DFT results

crystal, system, functional, remark, reverse activation energy [eV]
α-cristobalite SiO2(101) with 4.9 Q3 silanols per nm², "etch step (*NH)2(*O)SiF + H(g) → (*NH)(*O)SiHF + *NH• (H• breaking the Si-N back bond, from the Si side; NH in place of two of the site's O neighbours), 1.63 nm² surface cell", r²SCAN+rVV10, this method missed its lab check on barriers; semilocal DFT tends to lower or remove radicals' barriers; the product is barely a minimum, 0.02
stepped Cl-covered Si(001)-(2×1) with SB steps of the rebonded type, "reaction SiH2(g) + Cl* → SiH2Cl* (insertion in a surface bond) at a surface Si atom that is rebonded to a step, 4.73 nm² surface cell", HSE06-D3(BJ)//r²SCAN+rVV10 with a ωB97M-V cluster correction, not checked against measurements; a higher saddle may lie on the way; other bonds change too; the product isn't quite the equation's, 0.43